compound	space group	system	method	result
Ge₅P₆Si	Cm, monoclinic	-	PBE+D3(BJ)	lattice parameter a 14.47 Å; unit cell dimension b 3.657 Å; c-axis lattice parameter 8.980 Å; mass density 4.072 g/cm^3; mean nearest-neighbor separation 2.344 Å; angle between the a and c axes of the conventional cell 97.88 deg
BiSbSc₂Se₂Te₄	Pm, monoclinic	-	SevenNet-0 (machine-learned potential)	Voigt–Reuss–Hill shear modulus 7.04 GPa; Young's modulus (Voigt–Reuss–Hill average) 18.11 GPa; maximum zone-centre vibrational frequency of the computational cell 187.5 cm-1; energy of mixing ΔE_mix (reference states: BiSb₃Se₂Te₄ and BiSc₃Se₂Te₄, both in space group P1) 36.05 meV atom⁻¹
HgTe	-	slab cut parallel to the (110) plane, approximately 7 Å thick, with Se on the outermost Te sites	LDA	ionization potential (IP) 5.59 eV
PdSSe	Pca2₁, orthorhombic	neutral palladium vacancy (V_Pd), 24 atoms per supercell	r2SCAN+rVV10	mean outward displacement of first-shell atoms from the defect site 0.046 Å; largest atomic shift in the host crystal 0.241 Å